## amorphous HfO2 surface with an OH density of 6.7 nm⁻², reaction Hf(NMe2)4 → HfC8H24N4(H)* (in which the surface's O-H bond parts, with what it took from the surface in brackets; Hf(NMe2)4 = tetrakis(dimethylamido)hafnium) at a full inhibitor layer of aniline (bound by aniline + OH* → C6H6N* + H2O; 4.2 per nm²), surface cell area 1.19 nm², p = 10 Pa
transition-state theory on rev-vdW-DF2//r2SCAN+rVV10 results
remark: not checked against measurements; one patch of a glass that a learned potential made; with estimated vibrations
activation energy for reaction out of the adsorbed state from the Arrhenius equation at 250 °C: 1.53 eV
log10 of the forward rate constant from the adsorbed state (s⁻¹) at 250 °C: -5.7
log₁₀ of the forward reaction rate per surface site (s⁻¹) at 250 °C, back reaction ignored: -15.7

## non-crystalline Si3N4 with 4.3 surface NH2 and 4.3 surface NH per square nanometer, reaction C5H7O2* + H2O → Hacac + OH* at a full inhibitor layer of acetylacetone (enol) (bound by Hacac + NH2* → C5H7O2* + NH3; 3.4 per nm²), surface cell area 1.16 nm², p = 10 Pa
transition-state theory on rev-vdW-DF2//r2SCAN+rVV10 results
remark: r2SCAN+rVV10 missed its lab check on layers' densities and losses; a higher saddle may lie on the way; its edge-sharing tetrahedra may be unusually reactive; one patch of a glass that a learned potential made; the slab has a lower form
activation energy for reaction out of the adsorbed state from the Arrhenius equation at 250 °C: 0.80 eV
log10 of the forward rate constant from the adsorbed state (s⁻¹) at 250 °C: 3.1
base-10 logarithm of the reverse rate coefficient in s⁻¹ at 250 °C: -2.4
log10 γ (γ = reaction probability per collision) at 250 °C: -9.9

## amorphous SiO2 with 4.1 OH per nm², reaction O-H* + MoCl5 → O-MoCl4* + HCl at a full inhibitor layer of benzotriazole (bound by benzotriazole + OH* → C6H4N3* + H2O; 2.1 per nm²), less one molecule per cell,, 1.45 nm² cell, gas at 10 Pa
transition-state theory on rev-vdW-DF2//r2SCAN+rVV10 results
remark: not checked against measurements; one patch of a glass that a learned potential made; the reference layer relaxed to a lower form; the slab has a lower form; with estimated vibrations
activation energy for reaction out of the adsorbed state from the Arrhenius equation at 400 °C: 0.75 eV
log10 of the forward rate constant from the adsorbed state (s⁻¹) at 400 °C: 7.6
base-10 logarithm of the reverse rate coefficient in s⁻¹ at 400 °C: 10.8
log10 γ (γ = reaction probability per collision) at 400 °C: -4.0

## clean (110) facet of W, reaction SiMe2(C2H4CF3)(NMe2) → C7H15F3NSi* + H* (by C-H scission; SiMe2(C2H4CF3)(NMe2) = (dimethylamino)dimethyl(3,3,3-trifluoropropyl)silane), surface cell area 1.13 nm², p = 10 Pa
transition-state theory on rev-vdW-DF2//r2SCAN+rVV10 results
remark: this method missed its lab check on sticking probabilities
activation energy for reaction out of the adsorbed state from the Arrhenius equation at 250 °C: 0.23 eV
log10 of the forward rate constant from the adsorbed state (s⁻¹) at 250 °C: 10.1
base-10 logarithm of the reverse rate coefficient in s⁻¹ at 250 °C: 1.3
log10 γ (γ = reaction probability per collision) at 250 °C: 0.0